DFT results

Within DFT-r2SCAN, Ni<sub>3</sub>Mn<sub>2</sub>Ge (R-3m) is found to have a L* value of 80, an a* of -1, a CIE b* of 3 and a chroma (C*<sub>ab</sub>) of 3. Within DFT-HSE06, SrSbO<sub>2</sub>Te (Cmcm) is found to have a calculated band gap of 0.45 eV. 193Ir Mössbauer spectroscopy of IrRh<sub>6</sub>Ti (Fm-3m) was studied in DFT-r2SCAN, where its Ir IS vs. Ir metal equals 0.73 mm/s and its ΔE<sub>Q</sub>(Ir) equals 0.00 mm/s. Zr<sub>2</sub>Se<sub>2</sub>S (Immm) was studied in DFT-r2SCAN, where its plasma energy ħω_p equals 4.52 eV, its Fermi velocity v<sub>F</sub> (rms) equals 6.39 ×10⁵ m/s, its resistivity–mean free path product (ρλ) equals 15.9 ×10⁻¹⁶ Ω m², its minimum plasma energy ħω_p equals 3.42 eV, its largest intraband plasma frequency equals 4.98 eV and its product of resistivity and electron mean free path along the most favourable axis equals 13.0 ×10⁻¹⁶ Ω m². Within DFT-r2SCAN, BiAuZr<sub>6</sub> (I4/mmm) is found to have a minimum Zr–Zr interatomic distance of 3.06 Å, a shortest Zr–Au bond length of 3.07 Å and a shortest Zr–Bi bond length of 3.07 Å. Within DFT-r2SCAN, Au<sub>3</sub>Yb<sub>7</sub> (P6<sub>3</sub>mc) is found to have a heat of formation of -0.65 eV per atom. Tl10Hg3Cl16 (I4/m) was studied in r²SCAN+rVV10, where its conduction-band effective mass equals 1.20 m_e. Ga<sub>2</sub>Pt<sub>2</sub>Pd (C2/m) was studied in DFT-r2SCAN, where its shortest Pt–Ga bond length equals 2.51 Å and its shortest Pd–Ga bond length equals 2.68 Å. Within r²SCAN+rVV10, Fe<sub>4</sub>Te<sub>3</sub>Se (P1) is found to have a shortest Fe–Se bond length of 2.42 Å, a minimum Fe–Fe interatomic distance of 2.56 Å and a shortest Fe–Te bond length of 2.59 Å. cubic antiperovskite Sr3GeO (Pm-3m) was studied in r²SCAN+rVV10, where its shear modulus μ equals 43.1 GPa, its modulus of elasticity equals 102 GPa, its lateral contraction ratio ν equals 0.18, its calculated density equals 4.61 g/cm³, its B equals 53.2 GPa and its universal anisotropy index A^U equals 0.03. ZnPd<sub>2</sub>Ta (P4/mmm) was studied in DFT-r2SCAN, where its L* value equals 80, its a* equals 0.00, its CIE b* equals 7 and its chroma (C*<sub>ab</sub>) equals 7. Within r²SCAN+U, V<sub>6</sub>Cu<sub>7</sub>O<sub>19</sub> (P-1) is found to have a shear modulus μ of 37.4 GPa, a modulus of elasticity of 104 GPa, a lateral contraction ratio ν of 0.39, a calculated density of 5.20 g/cm³, a B of 151 GPa and a universal anisotropy index A^U of 0.74. Within DFT-r2SCAN, MgAgP<sub>2</sub>O<sub>7</sub> (C2) is found to have an avg. spin mag. moment per Ag (own + induced) of 1 μB. CaScSe2 (R-3m) was studied in DFT-r2SCAN, where its plasma energy ħω_p equals 3.94 eV, its Fermi velocity v<sub>F</sub> (rms) equals 5.32 ×10⁵ m/s, its resistivity–mean free path product (ρλ) equals 17.6 ×10⁻¹⁶ Ω m², its minimum plasma energy ħω_p equals 3.17 eV, its largest intraband plasma frequency equals 4.27 eV and its product of resistivity and electron mean free path along the most favourable axis equals 15.1 ×10⁻¹⁶ Ω m². Within DFT-r2SCAN, RhAuSe<sub>4</sub> (P2/m) is found to have a C46 of -10.1 GPa. Within DFT-r2SCAN, ZnPt<sub>2</sub>Zr<sub>2</sub> (P4/mbm) is found to have an absorption cross section per unit volume of a small sphere in water from 400 to 700 nm of 14 μm²/μm³ and an absorption cross section per unit volume of a small sphere in water from 700 to 1350 nm of 5.4 μm²/μm³. InPtRhHf (I-4m2) was studied in DFT-r2SCAN, where its worst-axis ρ<sub>0λ</sub> equals 56.6 ×10⁻¹⁶ Ω m². Within DFT-r2SCAN, Co<sub>2</sub>FeMgC (C2/m) is found to have a shortest Co–C bond length of 1.92 Å, a shortest Fe–C bond length of 1.92 Å and a shortest Mg–Co bond length of 2.66 Å. Within DFT-r2SCAN, Pt2CuZn4 (P21/c) is found to have an absorption cross section per unit volume of a small sphere in water from 400 to 700 nm of 20 μm²/μm³ and an absorption cross section per unit volume of a small sphere in water from 700 to 1350 nm of 4.5 μm²/μm³. Within DFT-HSE06, Cu<sub>2</sub>CoMn<sub>3</sub>P<sub>6</sub>O<sub>24</sub> (P1) is found to have a calculated smallest direct gap of 2.20 eV. Within r²SCAN+rVV10, PuCs<sub>2</sub>I<sub>4</sub>Br<sub>2</sub> (C2/m) is found to have an absolute local spin moment on Pu including SOC of 3.92 μB. Within DFT-r2SCAN, Mg<sub>3</sub>KCs<sub>4</sub>F<sub>12</sub> (Im-3m) is found to have an electric field gradient asymmetry η at the magnesium nucleus of 0.00, a Mg NQCC (absolute value) of 19.0 MHz and a highest-frequency Mg NQR line of 5.70 MHz. Au<sub>3</sub>O<sub>4</sub> (P2<sub>1</sub>/c) was studied in DFT-HSE06, where its calculated band gap equals 0.00 eV. Within DFT-r2SCAN, K2RuONCl5 (Pnma) is found to have a K/G of 2.40, a longitudinal acoustic velocity of 3.01 km s⁻¹, a transverse sound velocity of 1.56 km s⁻¹, an average speed of sound of 1.74 km s⁻¹, a T<sub>D</sub> of 180 K and a glass limit of κ<sub>lat</sub> of 0.41 W/mK. Within DFT-r2SCAN, Sn<sub>2</sub>CoTa<sub>6</sub> (P-62m) is found to have a density of states at the Fermi level of 0.48 per eV per atom. Within r²SCAN+rVV10, ScCuBaTe<sub>2</sub>Se (Cmcm) is found to have a splitting of the top two valence bands of 0.08 eV. Within r²SCAN+U shifted to the HSE06 gap, MnCuLa<sub>2</sub>Sr<sub>2</sub>O<sub>8</sub> (C2/m) is found to have a 589 nm index of refraction with vibration direction approximately normal to (100) of 2.28, a refractive index (589 nm, 4° from c) of 2.82 and a refractive index n<sub>b</sub> at 589 nm of 3.34. Within r²SCAN+rVV10, Na<sub>2</sub>C<sub>6</sub>O<sub>4</sub>Br<sub>2</sub>·4H<sub>2</sub>O (P-1) is found to have a conduction-band effective mass of 15.00 m_e. Within r²SCAN+rVV10, diantimony tritelluride (P-3m1) is found to have a m<sub>e</sub>* in the ab plane of 0.11 m_e and a m<sub>e</sub>* along c of 0.29 m_e. Ti<sub>6</sub>P<sub>2</sub>N (C2/m) was studied in DFT-r2SCAN, where its shortest Ti–N bond length equals 2.06 Å and its shortest Ti–P bond length equals 2.48 Å. Mn<sub>9</sub>NbHf<sub>2</sub> (R-3m) was studied in DFT-r2SCAN, where its absolute local spin moment on Hf including SOC equals 0.19 μB. Within DFT-r2SCAN, Nb2CP (P63/mmc) is found to have an absorption cross section per unit volume of a small sphere in water from 400 to 700 nm of 13 μm²/μm³ and an absorption cross section per unit volume of a small sphere in water from 700 to 1350 nm of 5.3 μm²/μm³.